Calculated properties

Calculations on La3PdAu2Hg2In [Amm2] with DFT (r2SCAN) yield an Au 5d orbital occupancy per atom of 9.5, an occupied Au 5d band center relative to the Fermi level of -5.05 eV, a Hg 5d orbital occupancy per atom of 9.9, an occupied Hg 5d band center relative to the Fermi level of -7.59 eV, an In 5s orbital occupancy per atom of 1.3 and an occupied In 5s band center relative to the Fermi level of -5.55 eV.
Calculations on the 193Ir Mössbauer spectrum of BaIr2Sn4 [Pnma] with DFT (r2SCAN) yield a mean IS (vs. metallic Ir) of -0.36 mm/s.